Computed values

TaW₄CN₄ (space group P6̄m2) / DFT-PBE / average volume per atom 10.5 Å³/atom